Simulation summary

formula  symmetry  theory  mean electron effective mass [electron masses]
Mg₃₀ZnMnO₃₂  P4/mmm  r2SCAN+U  0.38
Li₂ScBr₅  Cm  r2SCAN+rVV10  5.80
C₃H₉SBr  P2₁/m  r2SCAN+rVV10  1.10
CsScP₂Se₃S₄  C2  r2SCAN+rVV10  0.69
AlOF  Pmmn  r2SCAN+rVV10  0.49
Pr₂PuN₄  Pbam  DFT-r2SCAN  2.40
K₃LuP₂  Ibam  r2SCAN+rVV10  0.42
BaSrCd₂O₂S₂  P3m1  DFT-r2SCAN  0.28
C₁₆H₁₃NO₅  P-1  r2SCAN+rVV10  4.80
KLiMgS₂  C2/m  DFT-r2SCAN  0.40
Pb(N3)Cl  P21/m  DFT-r2SCAN  0.80
Li₂ZnPdF₈  Cmmm  DFT-r2SCAN  8.00
Li₂BiSbSe₄  P2/m  DFT-r2SCAN  0.23
Cs₂ZrI₄Br₂  C2/m  r2SCAN+rVV10  2.00
BaAgSb  R3m  r2SCAN+rVV10  0.78
BaTiRuO₆  P312  DFT-r2SCAN  5.60